DFT results

Q: What does r²SCAN give for a neutral Ni-on-Ti antisite in E-phase NiTiSi (24 atoms per supercell, pure elements as reference)?
A: The formation enthalpy is 2.14 eV.

Q: What does PBE0-1/3 give for Bi-site Sb in double perovskite NiMnBi₂O₆ (P2₁/c, #14) (1 out of 8)?
A: The calculated max. energy gap near E_F is 3.423 eV, the calculated HOMO-LUMO gap is 3.423 eV, the net spin magnetic moment per cell is 20 Bohr magnetons and the highest spin magnetic moment among all atomic sites is 2.843 Bohr magnetons.

Task: estimate the LDA result for a (010) slab of Tl₂Li₃Br₅ (C2/m, #12) (4.2 Å thin film) (remark: doubtful: it includes the strain energy of another functional's geometry).
Answer: specific surface energy 0.29 J/m^2

Q: What does SevenNet-0 (machine-learned potential) give for a neutral Cs vacancy in Cs2CuMnCl6 (I4/mmm) (30-atom cell, from the pure elements)?
A: The formation enthalpy is 3.92 eV.

Q: What does r²SCAN give for Al₄Cu₄TeSe₃S₄ (P1, #1)?
A: The ΔH_mix relative to CuAlSeS (P4̄) and CuAlTeS (P4̄) is 5.045 meV/atom.

Task: estimate the GGA-PBEsol result for PtMgO₃ (R3c, #161).
Answer: min. optical phonon freq. at Γ (imag. as negative) 193.9 cm-1

Task: estimate the r²SCAN result for the (010) surface of Cr2B (Fddd) (3.6 Å film).
Answer: nearest-neighbor distance averaged over all atoms 2.047 Å, film thickness t from the outermost nuclear positions 2.301 Å and minimum atomic pair distance r_min 1.896 Å

Q: What does vdW-DF-cx give for Ti-site Ga in TiSnO₃ (P1̄, #2) (1 out of 6) (remark: doubtful: it includes the strain energy of another functional's geometry)?
A: The ΔE_sub is 4.67 eV.

Q: What does r²SCAN give for a (101̄0) slab of ZnNi₃Ta₂ (P6₃/mmc, #194) (4.2 Å thin film)?
A: The specific surface energy is 2.71 J/m^2.

Task: estimate the HSE result for Ta-site Nb in Ru₃TaB (Pm3̄m, #221) (1 out of 8).
Answer: N(E) within ~0.4 eV of E_F 0.204 states/eV per atom

Task: estimate the HSE result for a (110) slab of Al₂Co₃Si (P4/mmm, #123) (7.9 Å thin film).
Answer: magnetic moment 0.49 μB/atom

Q: What does HISS+SOC give for Sn₂KSe₄ (P1, #1)?
A: The calculated max. energy gap near E_F is 2.305 eV and the calculated HOMO-LUMO gap is 2.305 eV.